DFT results

Q: What does r2SCAN+rVV10 give for AgAu2AlTe4 [I-42m] (remark: metallic, and in good metals electrons carry most of the heat)?
A: The bulk over shear modulus is 6.45, the longitudinal sound speed is 3.11 km/s, the transverse sound speed is 1.12 km/s, the mean sound speed is 1.27 km/s, the Debye temperature is 122 K and the minimum lattice thermal conductivity is 0.31 W/(m K).

Task: estimate the DFT-r2SCAN result for CaGeF6 [P312].
Answer: bulk over shear modulus 2.17, longitudinal sound speed 4.62 km/s, transverse sound speed 2.47 km/s, mean sound speed 2.76 km/s, Debye temperature 345 K and minimum lattice thermal conductivity 0.94 W/(m K)